Simulation summary

Formula; System; Theory; Remark; EB(C 1s) (adsorbate-free surface E_vac = 0, calibrated to one experimental line) [eV]
OH-terminated amorphous SiO2 (4.1 OH nm⁻²); "C atom (in C6H16N, which has no bond to the surface; bonded to 3 H and C; one of 3 alike) of reacted NEt3 (turned into C6H16N (with H from the slab, with no bond to the surface)), at a coverage of 0.69/nm²"; HSE06 ΔSCF on r2SCAN+rVV10 geometries; "its lab check passed, but had no case like this; one small patch, and a learned potential made the glass; the surface is metastable, as it has a lower form; other products may be lower"; 290.87